DFT results

formula; symmetry; functional; result
A15 V3Al; -; r2SCAN; "electrons per atom (filled shells, V 3d) 4.0; band centre from the Fermi level (filled shells, V 3d) -1.46 eV; electrons per atom (filled shells, Al 3p) 2.6; band centre from the Fermi level (filled shells, Al 3p) -2.64 eV"
Co3(AsO4)2; I-4; r2SCAN+U; "electrons per atom (filled shells, O 2p) 5.1; band centre from the valence band top (filled shells, O 2p) -3.63 eV"
Cl7 Cr2 Rb3; I4/mmm; r2SCAN+U+rVV10; "electrons per atom (filled shells, Rb 4p) 6.0; band centre from the Fermi level (filled shells, Rb 4p) -11.29 eV; electrons per atom (filled shells, Cr 3d) 4.6; band centre from the Fermi level (filled shells, Cr 3d) -2.55 eV; electrons per atom (filled shells, Cl 3p) 5.6; band centre from the Fermi level (filled shells, Cl 3p) -4.22 eV"
Zn2V4O9; P-1; r2SCAN+U; "electrons per atom (filled shells, Zn 3d) 9.9; band centre from the valence band top (filled shells, Zn 3d) -6.25 eV; electrons per atom (filled shells, V 3d) 3.0; band centre from the valence band top (filled shells, V 3d) -3.43 eV; electrons per atom (filled shells, O 2p) 5.0; band centre from the valence band top (filled shells, O 2p) -4.77 eV"
Ga8 Rh4 Sc3; Fm-3m; r2SCAN; "electrons per atom (filled shells, Ga 4p) 2.1; band centre from the Fermi level (filled shells, Ga 4p) -3.59 eV"
Ga2 Ni5 Sb1; I4/mmm; r2SCAN; "electrons per atom (filled shells, Ni 3d) 8.9; band centre from the Fermi level (filled shells, Ni 3d) -2.05 eV; electrons per atom (filled shells, Ga 4s) 1.1; band centre from the Fermi level (filled shells, Ga 4s) -7.95 eV; electrons per atom (filled shells, Ga 4p) 2.5; band centre from the Fermi level (filled shells, Ga 4p) -4.81 eV"
NiGaRhO4; P4122; r2SCAN+U; "electrons per atom (filled shells, Rh 4d) 7.3; band centre from the valence band top (filled shells, Rh 4d) -2.35 eV; electrons per atom (filled shells, O 2p) 5.0; band centre from the valence band top (filled shells, O 2p) -4.54 eV"
Rb4Pt2AsP; Amm2; r2SCAN+rVV10; "electrons per atom (filled shells, As 4p) 4.3; band centre from the Fermi level (filled shells, As 4p) -2.03 eV; electrons per atom (filled shells, P 3p) 4.1; band centre from the Fermi level (filled shells, P 3p) -2.63 eV"
P1 Pt1 Sr2; P2_1/m; r2SCAN+rVV10; "electrons per atom (filled shells, Pt 5d) 9.3; band centre from the Fermi level (filled shells, Pt 5d) -3.41 eV; electrons per atom (filled shells, P 3p) 4.5; band centre from the Fermi level (filled shells, P 3p) -3.24 eV"
Ba1 Fe2 O8 P2; P1; r2SCAN+U; "electrons per atom (filled shells, O 2p) 5.1; band centre from the valence band top (filled shells, O 2p) -4.37 eV"
Ca1 La5 Sn3; P6_3/mcm; r2SCAN; "electrons per atom (filled shells, Sn 5p) 3.0; band centre from the Fermi level (filled shells, Sn 5p) -1.90 eV"
Na2 Np1 O6 Sn1; P2_1/c; r2SCAN+U; "electrons per atom (filled shells, Sn 5p) 0.9; band centre from the valence band top (filled shells, Sn 5p) -3.75 eV; electrons per atom (filled shells, O 2p) 4.8; band centre from the valence band top (filled shells, O 2p) -1.94 eV"
Mn1 Nd1 O3; Pnma; r2SCAN+U; "electrons per atom (filled shells, Nd 5d) 1.2; band centre from the valence band top (filled shells, Nd 5d) -4.21 eV; electrons per atom (filled shells, Mn 3d) 4.9; band centre from the valence band top (filled shells, Mn 3d) -4.24 eV; electrons per atom (filled shells, O 2p) 5.0; band centre from the valence band top (filled shells, O 2p) -3.73 eV"
La2 Sn6 Zn3; Cmcm; r2SCAN; "electrons per atom (filled shells, La 5d) 2.4; band centre from the Fermi level (filled shells, La 5d) -2.67 eV; electrons per atom (filled shells, La 4f) 0.2; band centre from the Fermi level (filled shells, La 4f) -1.37 eV; electrons per atom (filled shells, Zn 3d) 10; band centre from the Fermi level (filled shells, Zn 3d) -7.89 eV"
CaCu2Ge2; P4/nmm; r2SCAN; "electrons per atom (filled shells, Cu 3d) 9.7; band centre from the Fermi level (filled shells, Cu 3d) -3.46 eV; electrons per atom (filled shells, Ge 4s) 1.6; band centre from the Fermi level (filled shells, Ge 4s) -8.60 eV; electrons per atom (filled shells, Ge 4p) 3.4; band centre from the Fermi level (filled shells, Ge 4p) -3.04 eV"
Al8 Cr4 Yb1; I4/mmm; r2SCAN; "electrons per atom (filled shells, Yb 5d) 2.2; band centre from the Fermi level (filled shells, Yb 5d) -2.99 eV; electrons per atom (filled shells, Yb 4f) 13.7; band centre from the Fermi level (filled shells, Yb 4f) -0.24 eV; electrons per atom (filled shells, Cr 3d) 5.1; band centre from the Fermi level (filled shells, Cr 3d) -2.35 eV"
Cr1 Cs2 Cu2 Te4; C2/m; r2SCAN+rVV10; "electrons per atom (filled shells, Te 5s) 1.8; band centre from the Fermi level (filled shells, Te 5s) -11.03 eV; electrons per atom (filled shells, Te 5p) 4.8; band centre from the Fermi level (filled shells, Te 5p) -2.47 eV"
Al1 Ca10 O50 Si10 Ta1 Ti8; P-1; r2SCAN; "electrons per atom (filled shells, Si 3p) 0.9; band centre from the valence band top (filled shells, Si 3p) -4.16 eV; electrons per atom (filled shells, O 2p) 5.1; band centre from the valence band top (filled shells, O 2p) -2.42 eV"
S3 Ta1; P2_1/m; r2SCAN+rVV10; "electrons per atom (filled shells, Ta 5d) 3.7; electrons per atom (filled shells, S 3p) 4.4; band centre from the valence band top (filled shells, S 3p) -3.46 eV"
Br5 Cd1 Rb1 Sr1; C2/c; r2SCAN+rVV10; "electrons per atom (filled shells, Rb 4p) 6.0; band centre from the valence band top (filled shells, Rb 4p) -8.96 eV; electrons per atom (filled shells, Cd 4d) 10; band centre from the valence band top (filled shells, Cd 4d) -6.92 eV; electrons per atom (filled shells, Br 4p) 5.7; band centre from the valence band top (filled shells, Br 4p) -0.97 eV"
Rh1 Ru1 Sc1 Zr1; P4mm; r2SCAN; "electrons per atom (filled shells, Rh 4d) 8.4; band centre from the Fermi level (filled shells, Rh 4d) -3.09 eV"
Bi2 Hf1 Ni4 Sb2 Zr2; I-42m; r2SCAN; "electrons per atom (filled shells, Sb 5p) 3.8; band centre from the valence band top (filled shells, Sb 5p) -2.90 eV"
Ge1 I8 Mg3; R-3m; r2SCAN+rVV10; "electrons per atom (filled shells, Ge 4s) 2.0; band centre from the valence band top (filled shells, Ge 4s) -6.37 eV; electrons per atom (filled shells, Ge 4p) 1.9; electrons per atom (filled shells, I 5p) 5.5; band centre from the valence band top (filled shells, I 5p) -2.09 eV"
Fe1 Ga1 Hf1 Rh1; F-43m; r2SCAN; "electrons per atom (filled shells, Ga 4s) 1.1; band centre from the Fermi level (filled shells, Ga 4s) -7.67 eV; electrons per atom (filled shells, Ga 4p) 2.4; band centre from the Fermi level (filled shells, Ga 4p) -3.74 eV"